Relaxed structures from a DFT study of randomly placed Ga atoms on Mo sites in Mo (Im-3m); 12.0 per 100 lattice sites

They can include metastable forms, forms that only their symmetry keeps from distorting, and reference structures, such as a clean host or a free molecule. Many lattices were held, and may come from another functional. Learned potentials proposed many of the starting structures, and made any amorphous part.

A periodic cell (24 Ga and 176 Mo atoms), relaxed in PBEsol with the lattice free:
200
Lattice="-3.1062 -6.2243 -12.479 3.1119 -12.4404 6.2341 -13.9974 -1.5504 4.6817" pbc="T T T"
Mo -3.12 -6.225 -12.446
Mo -4.666 -7.769 -10.972
Mo -3.131 -9.349 -9.373
Mo -6.24 -6.209 -9.368
Mo -6.222 -9.329 -9.344
Mo -3.166 -6.214 -9.33
Ga -1.546 -14.033 -7.811
Mo -7.72 -10.883 -7.786
Mo -4.658 -10.924 -7.789
Mo -1.563 -10.875 -7.83
Mo -13.983 -7.808 -7.783
Mo -10.922 -7.768 -7.815
Mo -7.746 -7.75 -7.817
Mo -4.621 -7.795 -7.827
Ga -1.584 -7.789 -7.79
Mo -4.673 -4.668 -7.808
Mo -9.39 -12.449 -6.281
Ga -9.336 -9.353 -6.261
Mo -12.486 -6.249 -6.25
Mo -6.223 -6.217 -6.252
Mo -6.285 -15.572 -6.223
Mo -3.122 -15.569 -6.216
Ga -12.441 -12.446 -6.197
Mo -6.244 -12.419 -6.224
Mo -3.12 -12.431 -6.224
Mo -12.389 -9.384 -6.233
Mo -15.536 -9.287 -6.197
Mo -6.263 -9.324 -6.226
Mo -3.153 -9.346 -6.227
Mo -9.356 -6.268 -6.241
Mo -3.106 -6.178 -6.19
Mo -7.754 -17.111 -4.681
Mo -4.641 -17.106 -4.687
Mo -1.507 -17.099 -4.678
Mo -7.745 -13.975 -4.661
Mo -4.662 -13.996 -4.72
Mo -1.566 -14.005 -4.74
Mo -14.004 -10.87 -4.67
Mo -7.76 -10.905 -4.654
Mo -4.657 -10.89 -4.678
Mo -1.577 -10.898 -4.7
Mo -10.902 -7.773 -4.673
Mo -7.764 -7.77 -4.654
Mo -4.664 -7.79 -4.718
Mo -1.495 -7.829 -4.714
Mo -7.762 -4.692 -4.702
Mo -4.683 -4.653 -4.707
Mo -1.537 -4.625 -4.721
Mo -13.981 -14.013 -4.628
Mo -10.854 -13.979 -4.645
Mo -10.868 -10.883 -4.631
Mo -13.955 -7.775 -4.64
Mo -9.379 -18.642 -3.157
Mo -12.408 -12.452 -3.18
Mo -9.327 -9.324 -3.16
Mo -15.568 -6.222 -3.192
Ga -3.062 -6.225 -3.16
Mo -6.245 -18.684 -3.146
Mo -12.402 -15.619 -3.139
Ga -9.337 -15.559 -3.066
Mo -6.261 -15.562 -3.103
Mo -3.132 -15.546 -3.12
Mo -0.038 -15.466 -3.104
Mo -9.313 -12.478 -3.108
Mo -6.199 -12.441 -3.116
Mo -3.08 -12.417 -3.107
Ga 0.029 -12.438 -3.129
Mo -0.012 -9.399 -3.108
Mo -12.442 -9.349 -3.098
Mo -6.212 -9.323 -3.102
Mo -3.104 -9.284 -3.129
Mo -12.415 -6.199 -3.124
Mo -9.294 -6.191 -3.096
Mo -6.172 -6.202 -3.117
Mo -3.147 -3.173 -3.128
Mo -6.264 -3.078 -3.121
Mo -4.665 -17.098 -1.572
Ga -13.941 -13.977 -1.592
Mo -4.661 -13.992 -1.591
Mo -1.582 -14.011 -1.566
Mo -14.013 -10.963 -1.57
Mo -10.86 -10.901 -1.568
Mo -4.649 -10.886 -1.57
Mo -1.567 -10.862 -1.58
Mo -10.88 -7.772 -1.593
Mo -7.774 -7.77 -1.557
Mo -4.656 -7.785 -1.57
Mo -1.451 -7.781 -1.55
Ga -13.995 -7.721 -1.582
Mo -13.999 -4.671 -1.555
Mo -7.75 -4.695 -1.552
Mo -4.682 -4.649 -1.566
Mo -1.498 -4.609 -1.559
Ga -1.58 -1.557 -1.565
Mo -13.996 -17.082 -1.533
Mo -10.874 -17.13 -1.511
Mo -7.756 -17.13 -1.549
Mo -10.947 -13.983 -1.537
Mo -7.753 -13.967 -1.534
Mo -7.765 -10.88 -1.547
Mo -10.902 -4.688 -1.546
Mo -12.41 -15.588 -0.002
Mo -9.317 -15.553 -0.039
Mo -6.199 -15.563 0.029
Mo -3.101 -15.552 -0.016
Mo -0.006 -15.493 -0.008
Mo -12.391 -12.371 -0.011
Mo -9.319 -12.432 0.017
Mo -6.209 -12.43 0.002
Mo -3.086 -12.423 0.038
Ga 0.032 -12.428 0.02
Ga -12.466 -9.376 -0.034
Mo 0.009 -9.405 0.014
Mo -9.338 -9.333 -0.032
Mo -6.223 -9.33 0.012
Mo -3.103 -9.285 -0.019
Mo -12.416 -6.214 0.021
Mo -6.175 -6.225 0.032
Ga -3.076 -6.212 0.029
Mo -0.072 -6.221 0.007
Mo -3.134 -3.156 0.021
Mo -9.326 -3.079 -0.045
Mo -6.228 -3.107 0.005
Mo 0.011 -3.133 0.025
Ga -12.452 -18.656 0.055
Mo -9.305 -6.212 0.059
Mo -7.79 -17.127 1.532
Mo -7.809 -13.974 1.545
Mo -4.671 -13.992 1.499
Mo -4.683 -10.88 1.525
Mo -1.549 -10.843 1.536
Mo -14.071 -7.762 1.524
Mo -10.944 -7.798 1.5
Mo -7.76 -7.807 1.526
Mo -10.926 -4.644 1.534
Mo -7.779 -4.634 1.524
Mo -10.87 -17.083 1.589
Mo -10.936 -14.006 1.553
Mo -1.539 -14.025 1.552
Mo 1.586 -14.008 1.605
Mo -10.847 -10.906 1.583
Mo -7.768 -10.886 1.568
Mo -4.655 -7.822 1.561
Mo -1.511 -7.784 1.612
Mo -13.98 -4.678 1.559
Mo -4.664 -4.611 1.552
Mo -1.504 -4.641 1.593
Mo -7.76 -1.575 1.601
Mo -4.669 -1.54 1.563
Mo -12.392 -15.57 3.132
Mo -9.281 -15.539 3.095
Ga -6.224 -15.545 3.113
Mo -12.398 -12.398 3.099
Mo -9.305 -12.428 3.119
Ga -3.098 -12.439 3.124
Mo -0.065 -12.448 3.072
Mo -3.139 -9.4 3.093
Mo -0.013 -9.362 3.11
Ga -12.48 -9.32 3.143
Mo -9.345 -9.258 3.097
Mo -12.393 -6.241 3.143
Ga -9.41 -6.246 3.058
Ga -6.173 -6.217 3.117
Mo -3.17 -6.221 3.061
Mo -0.016 -6.206 3.103
Mo -12.497 -3.08 3.133
Mo -9.36 -3.143 3.106
Mo -6.172 -12.46 3.154
Mo -6.231 -9.294 3.175
Mo -6.228 -3.157 3.165
Mo -7.838 -10.873 4.644
Mo -7.822 -7.748 4.621
Mo -7.831 -4.678 4.629
Mo -10.932 -13.985 4.668
Mo -7.842 -13.998 4.669
Mo -4.616 -14.038 4.701
Mo -1.476 -13.994 4.701
Ga -10.831 -10.876 4.725
Mo -4.672 -10.867 4.656
Mo 1.621 -10.881 4.687
Mo -1.514 -10.828 4.677
Mo -10.931 -7.809 4.726
Mo -4.567 -7.754 4.695
Ga -1.62 -7.789 4.665
Mo -10.917 -4.641 4.682
Mo -9.325 -15.54 6.224
Ga -6.228 -12.481 6.229
Mo -3.159 -12.443 6.21
Mo -0.045 -12.43 6.243
Mo -9.249 -9.272 6.244
Ga -6.225 -9.262 6.173
Mo -12.386 -6.202 6.249
Mo -12.398 -12.423 6.281
Mo -9.252 -12.437 6.298
Mo -12.426 -9.308 6.279
Mo -10.899 -10.877 7.726
Mo -7.769 -14.052 7.818
Mo -10.909 -14 7.752
Mo -7.768 -10.835 7.765
Ga -9.333 -12.423 9.318

A periodic cell (24 Ga and 176 Mo atoms), relaxed in PBEsol with the lattice free:
200
Lattice="0.0024 -6.2188 -12.4576 -12.4612 -6.2198 3.1173 -6.2368 12.4518 -6.2347" pbc="T T T"
Ga -7.794 4.658 -17.126
Mo -15.571 0.05 -15.582
Mo -12.499 3.122 -15.587
Mo -6.17 3.087 -15.57
Mo -12.478 0.02 -15.544
Mo -9.361 3.096 -15.519
Mo -6.227 6.239 -15.538
Mo -7.793 4.662 -14.103
Mo -10.908 -1.573 -14.044
Mo -17.199 -1.529 -14.032
Mo -14.025 -1.527 -14.03
Mo -7.808 -1.544 -13.986
Mo -4.66 -1.538 -13.99
Mo -7.766 1.533 -14.015
Mo -4.683 1.546 -14.01
Mo -17.151 1.552 -14
Mo -14.01 1.556 -13.991
Mo -10.922 1.553 -14.035
Mo -10.927 4.725 -14.02
Mo -6.24 -3.15 -12.475
Mo -3.094 -3.12 -12.466
Mo -15.578 -0.028 -12.462
Mo -12.463 0.011 -12.451
Mo -9.342 0.04 -12.474
Mo -6.225 0.002 -12.456
Mo -3.131 -0.029 -12.467
Mo -15.572 3.127 -12.5
Mo -12.432 3.128 -12.474
Ga -9.344 3.133 -12.463
Mo -6.278 3.157 -12.454
Ga -6.246 6.231 -12.468
Mo -6.217 9.299 -12.454
Mo -15.575 -6.19 -12.449
Mo -12.454 -6.2 -12.446
Ga -15.578 -3.095 -12.446
Mo -12.522 -3.099 -12.447
Mo -9.38 -3.108 -12.415
Mo -9.292 6.147 -12.44
Mo -14.028 -7.778 -10.873
Mo -10.931 -7.762 -10.908
Mo -7.755 -7.778 -10.86
Mo -4.611 -7.804 -10.879
Mo -10.922 -4.679 -10.921
Mo -4.626 -4.654 -10.865
Mo -1.555 -4.683 -10.904
Mo -7.82 -4.647 -10.899
Mo -1.576 -1.554 -10.86
Mo -17.136 -1.529 -10.898
Mo -10.919 -1.537 -10.939
Mo -7.807 -1.547 -10.907
Mo -4.676 -1.538 -10.902
Mo -10.933 1.542 -10.888
Mo -7.751 1.533 -10.892
Mo -17.141 1.6 -10.915
Mo -14.033 1.581 -10.91
Mo -4.625 1.553 -10.915
Mo -14.055 4.689 -10.864
Mo -7.762 4.659 -10.864
Mo -4.61 4.658 -10.885
Mo -7.805 7.804 -10.888
Mo -14.009 -4.677 -10.843
Mo -13.999 -1.522 -10.845
Mo -10.928 4.681 -10.84
Mo -12.452 -6.251 -9.368
Mo -6.257 -6.221 -9.406
Mo -3.115 -6.232 -9.36
Mo -15.618 -3.108 -9.397
Mo -12.39 -3.097 -9.367
Mo -3.146 -3.125 -9.381
Mo -15.643 0.036 -9.366
Mo -12.461 0.041 -9.364
Mo -9.367 -0.034 -9.351
Mo -6.262 -0.004 -9.357
Mo -15.593 3.131 -9.37
Mo -12.478 3.108 -9.39
Mo -9.329 3.086 -9.41
Mo -6.216 6.232 -9.381
Mo -12.462 6.29 -9.39
Mo -12.418 -9.323 -9.34
Ga -9.342 -9.318 -9.306
Mo -9.356 -6.222 -9.332
Ga -9.399 -3.101 -9.319
Ga -6.224 -3.101 -9.345
Mo -3.161 0.003 -9.342
Mo -6.225 3.102 -9.328
Mo -3.141 3.122 -9.323
Mo -9.32 6.246 -9.339
Mo -6.265 9.35 -9.35
Ga -10.908 4.657 -7.858
Mo -10.93 -7.758 -7.759
Ga -14.021 -4.679 -7.79
Mo -10.955 -4.677 -7.769
Mo -7.779 -4.682 -7.79
Ga -4.623 -4.742 -7.75
Mo -1.605 -4.602 -7.791
Ga -1.528 -1.554 -7.785
Ga -14.032 -1.511 -7.806
Mo -10.975 -1.505 -7.779
Mo -7.804 -1.525 -7.781
Mo -17.123 1.59 -7.766
Mo -14.029 1.601 -7.795
Mo -10.904 1.616 -7.79
Mo -7.796 1.582 -7.786
Mo -4.663 1.571 -7.817
Mo -17.093 4.692 -7.786
Ga -14.05 4.712 -7.79
Mo -7.794 4.661 -7.805
Mo -4.682 4.673 -7.791
Mo -10.873 7.725 -7.802
Mo -7.749 7.8 -7.803
Mo -7.772 -7.749 -7.738
Ga -4.674 -1.506 -7.74
Mo -12.457 -9.346 -6.251
Mo -9.351 -3.1 -6.296
Mo -9.314 3.114 -6.254
Mo -6.221 9.334 -6.252
Mo -12.425 -6.214 -6.229
Mo -9.33 -6.205 -6.224
Mo -6.242 -6.228 -6.242
Mo -12.448 -3.08 -6.208
Mo -6.241 -3.128 -6.206
Mo -3.119 -3.105 -6.208
Mo -15.578 0.038 -6.206
Mo -12.422 0.04 -6.217
Mo -9.319 0.022 -6.245
Ga -6.259 0.05 -6.212
Mo -3.114 0.054 -6.187
Mo -15.617 3.145 -6.199
Mo -12.472 3.105 -6.229
Mo -6.197 3.088 -6.198
Mo -3.09 3.127 -6.233
Ga -9.302 6.243 -6.227
Mo -6.271 6.222 -6.242
Mo -15.588 6.315 -6.218
Mo -12.449 6.285 -6.206
Mo -9.373 9.291 -6.236
Mo -10.947 -7.771 -4.667
Mo -14.012 -4.698 -4.709
Mo -10.909 -4.667 -4.701
Mo -7.78 -4.658 -4.699
Mo -4.653 -4.683 -4.743
Ga -7.777 -1.561 -4.672
Mo -4.647 -1.552 -4.705
Mo -1.542 -1.551 -4.7
Mo -14.024 -1.543 -4.72
Mo -10.912 -1.504 -4.693
Mo -7.851 1.549 -4.674
Mo -17.12 1.572 -4.672
Mo -14.029 1.574 -4.675
Mo -10.928 1.62 -4.666
Mo -4.634 1.553 -4.692
Mo -1.566 1.563 -4.683
Mo -17.119 4.671 -4.678
Mo -13.982 4.672 -4.714
Mo -7.819 4.683 -4.668
Mo -4.641 4.679 -4.696
Mo -13.981 7.758 -4.662
Mo -10.915 7.761 -4.687
Mo -7.778 7.845 -4.653
Mo -4.685 7.762 -4.697
Ga -10.934 4.638 -4.608
Mo -12.447 -6.199 -3.079
Mo -9.358 -6.159 -3.134
Ga -6.159 -3.158 -3.083
Mo -12.441 -3.11 -3.13
Ga -9.389 -3.148 -3.146
Mo -3.163 -3.111 -3.118
Mo -15.601 0.005 -3.114
Mo -12.485 0.018 -3.134
Mo -9.357 -0.002 -3.136
Mo -6.215 0.018 -3.072
Mo -3.098 -0.014 -3.107
Mo -15.579 3.127 -3.078
Mo -12.478 3.096 -3.081
Mo -9.3 3.105 -3.075
Ga -6.237 3.098 -3.116
Mo -3.15 3.117 -3.12
Mo -9.344 6.237 -3.123
Mo -6.235 6.163 -3.106
Mo -10.947 -4.66 -1.552
Mo -7.781 -4.716 -1.55
Mo -13.981 -1.554 -1.573
Mo -4.638 -1.572 -1.563
Ga -10.923 -1.537 -1.552
Mo -7.847 -1.539 -1.633
Mo -14.011 1.543 -1.558
Mo -10.908 1.512 -1.55
Mo -7.843 1.553 -1.553
Mo -4.632 1.552 -1.558
Mo -1.569 1.558 -1.566
Mo -1.545 -1.55 -1.549
Mo -12.457 -6.219 0.005
Mo -12.488 -3.11 0.012
Ga -9.299 -3.136 0.029
Mo -6.265 -3.055 -0.046
Mo -9.29 -0.027 0.004
Ga -6.23 -0.011 0
Mo -3.166 -0.012 -0.015
Mo -10.933 -4.692 1.573
Mo -12.462 -6.198 3.102

A periodic cell (24 Ga and 176 Mo atoms), relaxed in PBEsol with the lattice free:
200
Lattice="0.0012 12.4569 6.2338 0.0052 6.2253 -12.4612 -15.5716 -0.0038 0.0046" pbc="T T T"
Mo -3.098 6.218 -12.433
Ga -14.034 7.805 -10.9
Ga -7.811 7.756 -10.926
Mo -4.668 7.781 -10.885
Mo -1.539 7.789 -10.891
Mo -10.863 7.751 -10.845
Mo -12.458 6.182 -9.372
Mo -3.129 9.325 -9.36
Mo -12.461 9.371 -9.353
Mo -9.333 6.206 -9.344
Mo -6.214 6.239 -9.334
Mo -3.104 6.232 -9.33
Mo -0.015 6.237 -9.343
Mo -9.307 9.4 -9.346
Ga -6.227 9.359 -9.285
Mo -0.027 9.371 -9.329
Ga -9.344 12.414 -9.345
Mo -12.407 12.451 -9.318
Mo -13.991 4.691 -7.8
Mo -10.896 4.672 -7.786
Mo -7.773 4.659 -7.779
Mo -4.671 4.692 -7.8
Mo -1.573 4.698 -7.806
Mo -13.96 7.778 -7.838
Ga -10.9 7.789 -7.798
Mo -7.847 7.764 -7.788
Mo -4.66 7.796 -7.756
Mo -1.536 7.814 -7.757
Mo -10.896 10.813 -7.804
Mo -14.037 10.868 -7.801
Ga -4.635 10.958 -7.754
Mo -1.6 10.952 -7.79
Ga -7.735 14.024 -7.768
Mo -4.686 13.97 -7.792
Ga -1.565 13.988 -7.798
Mo -7.735 10.942 -7.72
Mo -14.03 13.994 -7.748
Mo -10.869 14.028 -7.747
Ga -12.447 12.422 -6.27
Mo -9.368 12.41 -6.277
Mo -12.457 15.593 -6.268
Mo -12.522 3.124 -6.204
Mo -9.338 3.123 -6.2
Mo -6.226 3.137 -6.232
Mo -15.564 6.19 -6.247
Mo -12.477 6.229 -6.217
Mo -9.321 6.213 -6.2
Mo -6.22 6.234 -6.222
Mo -3.124 6.216 -6.207
Mo -15.545 9.344 -6.242
Mo -9.316 9.336 -6.196
Mo -6.231 9.327 -6.235
Mo -3.11 9.343 -6.22
Mo -12.466 9.383 -6.213
Mo -15.549 12.413 -6.248
Mo -6.225 12.454 -6.169
Mo -3.105 12.492 -6.154
Ga -3.11 15.539 -6.195
Mo -9.315 15.604 -6.233
Mo -6.17 15.579 -6.177
Mo -0.034 15.599 -6.239
Ga -12.435 18.646 -6.209
Mo -4.673 4.618 -4.683
Mo -13.985 4.685 -4.658
Mo -10.89 4.661 -4.664
Mo -7.786 4.688 -4.681
Mo -1.542 4.702 -4.679
Mo -14.054 7.801 -4.686
Mo -10.91 7.79 -4.717
Mo -7.777 7.79 -4.666
Mo -4.664 7.781 -4.657
Ga -1.534 7.807 -4.679
Mo -1.556 10.846 -4.665
Mo -14.019 10.926 -4.652
Mo -10.868 10.907 -4.671
Mo -4.669 10.895 -4.708
Ga -10.839 14.025 -4.681
Mo -7.811 14.035 -4.708
Mo -1.492 13.977 -4.667
Mo -10.889 17.038 -4.663
Mo -4.692 17.143 -4.654
Mo -1.556 17.141 -4.665
Mo -7.792 17.162 -4.654
Mo -7.769 10.9 -4.642
Ga -14.079 14.043 -4.649
Mo -4.669 14.008 -4.622
Mo -14.022 17.074 -4.636
Mo -15.567 3.076 -3.152
Mo -12.454 3.109 -3.118
Mo -9.362 3.113 -3.111
Mo -6.263 3.092 -3.056
Mo -3.098 3.17 -3.111
Mo -12.471 6.223 -3.106
Mo -9.341 6.219 -3.093
Mo -6.215 6.206 -3.143
Ga -3.103 6.204 -3.115
Mo -0.009 6.207 -3.101
Mo -15.535 9.348 -3.085
Mo -12.446 9.32 -3.103
Mo -9.347 9.326 -3.114
Mo -6.247 9.358 -3.12
Mo -3.101 9.368 -3.067
Mo -12.467 12.408 -3.125
Mo -9.289 12.424 -3.111
Mo -0.03 12.442 -3.083
Mo -6.206 12.469 -3.091
Mo -3.118 12.467 -3.09
Mo -12.452 15.562 -3.132
Mo -9.295 15.592 -3.096
Mo -6.216 15.579 -3.098
Mo -3.118 15.584 -3.142
Mo -0.018 15.603 -3.051
Mo -4.621 1.548 -1.579
Mo -10.901 1.554 -1.572
Mo -1.562 1.553 -1.552
Mo -14.012 4.678 -1.553
Mo -10.907 4.662 -1.563
Mo -7.806 4.67 -1.589
Mo -4.665 4.693 -1.555
Mo -14.002 7.782 -1.559
Mo -10.886 7.793 -1.574
Ga -4.696 7.784 -1.555
Mo -1.528 7.788 -1.562
Mo -14.004 10.896 -1.558
Mo -7.79 10.893 -1.555
Mo -4.688 10.904 -1.582
Mo -1.541 10.919 -1.566
Mo -13.958 14 -1.6
Mo -7.823 14.004 -1.57
Mo -1.565 13.994 -1.567
Mo -7.827 1.502 -1.543
Mo -14.043 1.566 -1.532
Mo -1.542 4.651 -1.538
Mo -7.746 7.781 -1.545
Mo -10.899 10.934 -1.548
Ga -10.904 14.016 -1.515
Mo -4.685 14.025 -1.515
Ga -6.207 3.121 -0.057
Mo -6.237 0.028 -0.042
Mo -12.433 3.097 -0.035
Mo -9.319 3.114 -0.023
Mo -3.163 3.108 -0.002
Mo -0.05 3.135 -0.02
Mo -15.565 6.238 0.002
Mo -12.461 6.218 0.017
Mo -6.228 6.191 -0.005
Mo -3.103 6.225 -0.022
Mo -12.463 9.332 -0.004
Mo -9.337 9.33 -0.006
Mo -6.226 9.336 0.026
Ga -3.097 9.355 0.021
Mo -0.013 9.376 0.048
Mo -12.471 12.428 0.044
Mo -9.328 12.427 0.03
Mo -3.099 12.406 -0.007
Mo -6.245 12.45 0.015
Mo 0.004 12.51 0.006
Ga -15.561 15.57 -0.008
Mo -3.051 15.567 -0.032
Mo -9.351 6.213 0.052
Mo -10.93 4.642 1.543
Mo -7.802 4.632 1.525
Mo -13.995 7.745 1.549
Mo -4.684 7.788 1.545
Mo -1.532 10.933 1.55
Mo -10.896 13.993 1.52
Mo -7.781 14.04 1.548
Ga -4.643 14.044 1.542
Mo -14.032 4.616 1.553
Mo -4.66 4.684 1.586
Mo -1.566 4.673 1.566
Mo -1.551 7.743 1.581
Mo -10.907 7.785 1.552
Mo -7.767 7.788 1.569
Mo -13.978 10.907 1.555
Mo -10.888 10.877 1.564
Mo -7.784 10.888 1.563
Mo -4.662 10.936 1.585
Mo -14.012 13.996 1.578
Mo -1.604 14.011 1.58
Mo -15.534 6.234 3.096
Mo -6.253 6.204 3.074
Mo -3.117 6.228 3.067
Ga -15.555 9.342 3.117
Mo -12.502 9.338 3.098
Mo -9.368 9.321 3.098
Mo -6.215 9.339 3.086
Mo -3.083 9.348 3.051
Mo -9.31 12.442 3.122
Mo -0.001 12.417 3.116
Ga -6.239 12.463 3.118
Mo -3.115 12.487 3.129
Mo -12.441 12.451 3.16
Mo -7.758 10.821 4.694
Mo -14.025 10.894 4.684
Mo -10.88 10.878 4.655
Ga -4.65 10.877 4.672
Mo -1.593 10.914 4.673
Mo -9.411 12.436 6.228
Mo -0.004 12.455 6.2
